optB86b-vdW gives CsBiO (space group No. 164) a formation energy of -0.98 eV per atom. r²SCAN gives NdRuSi2 (space group No. 11) a formation energy of -0.90 eV per atom. r2SCAN+rVV10 predicts that Ni3TiTe5 (space group P21/m) has a formation energy of -0.38 eV per atom. r²SCAN gives Hf5C2 (space group No. 166) a formation energy of -0.61 eV per atom. r²SCAN gives Mo13Si2 (space group Pnnm) (no spin) a formation energy of -0.04 eV per atom. r²SCAN predicts that Ti3CrCo4Si4 (space group Pm) has a formation energy of -0.66 eV per atom. r2SCAN+rVV10 gives ZrMo2O7 (space group No. 7) a formation energy of -2.60 eV per atom. r2SCAN+U predicts that CaMnAl2O6 (space group No. 166) has a formation energy of -2.70 eV per atom. r²SCAN predicts that Mg6Bi3As (space group No. 164) has a formation energy of -0.40 eV per atom. r2SCAN+rVV10 gives GaSn2Sb (space group No. 25) a formation energy of -0.08 eV per atom. r²SCAN gives CuZrO3 (space group No. 14) a formation energy of -2.44 eV per atom. r²SCAN predicts that Ni4Si7C (space group No. 215) has a formation energy of -0.01 eV per atom. r²SCAN predicts that V5Ru3B12 (space group No. 187) has a formation energy of -0.60 eV per atom. r2SCAN+rVV10 predicts that HoMnPS (space group No. 156) has a formation energy of -1.50 eV per atom. HSE06 gives quartz-type BPO4 (space group No. 152) a formation energy of -2.38 eV per atom. r2SCAN+rVV10 predicts that K4Cu2(O2)(OH)6·10H2O (space group No. 2) has a formation energy of -1.11 eV per atom. r²SCAN gives Al2B (space group No. 187) a formation energy of 0.20 eV per atom. r²SCAN gives MnCoIrSi (space group No. 216) a formation energy of -0.56 eV per atom. r²SCAN predicts that BaHf5Sn3 (space group No. 123) has a formation energy of -0.31 eV per atom. r2SCAN+U gives Cu2Ni2O5 (space group No. 15) a formation energy of -0.91 eV per atom. r²SCAN gives Rh4CdZn4 (space group I4mm) a formation energy of -0.36 eV per atom. r²SCAN gives InZrTaN4 (space group No. 160) a formation energy of -0.99 eV per atom. r²SCAN predicts that NbCrCo2 (space group No. 139) has a formation energy of -0.04 eV per atom. r2SCAN+rVV10 predicts that Hf2Si3Bi2 (space group No. 1) has a formation energy of -0.43 eV per atom.